DFT results

Q: What does r2SCAN+rVV10 give for tetragonal CsCu6P2 in P4/mmm?
A: The net magnetic moment is 0.0 μB per atom.

Q: What does r2SCAN+rVV10 give for monoclinic TlNbOF4 in P21/c?
A: The net magnetic moment is 0.0 μB per atom.

Q: What does r2SCAN give for hexagonal MgPdGa in P63/mmc?
A: The net magnetic moment is 0.0 μB per atom.

Task: estimate the r2SCAN result for LiRaCl3 in R-3c.
Answer: net magnetic moment 0.0 μB per atom